DFT results

amorphous In-Ga oxide (In:Ga = 2:1), In atom (bonded to 6 O; 3.53 Å from the defect) at an O vacancy holding two H (charge +2; as one H on metal and a hydroxyl; the missing O was bonded to 4 In; nearest metals In at 2.1 Å, In at 2.2 Å, In at 2.3 Å, In at 2.6 Å and In at 3.6 Å) / r2SCAN (remark: not checked against measurements; a learned potential made the glass; without the cell's charged background, about 0.2 eV higher per unit of positive charge; with the core hole its sign may differ) / initial-state ΔBE(In 1s) vs. the In mean in the defect-free film -0.30 eV / initial-state contribution to the In 1s binding energy shift, referenced to the same atom with no defect present -0.03 eV
amorphous ternary oxide containing indium and zinc in a mole ratio of 1 to 1, O atom (bonded to 2 In and 2 Zn; 3.27 Å from the defect) (the lower in coupling of 2 such) at an O vacancy holding one H (charge +1; as H on metal; the missing O was bonded to 3 In and 1 Zn; nearest metals In at 2.0 Å, In at 2.3 Å, In at 2.5 Å, Zn at 2.6 Å and Zn at 2.6 Å) / LAK on r2SCAN geometries (remark: such values missed their lab check; a learned potential made the glass; the sign means little, as η is near 1) / C_Q(¹⁷O) 1.67 MHz